Compound  Symmetry  Method  Remark  Energy relative to the composition-weighted average of CaO and FeO in their Fm3̄m forms [meV/atom]
Ca₃FeO₄  Pm3̄m, cubic  PET-OMat-S (machine-learned potential)  doubtful: the cell and its end members may not have kept one structure  49.87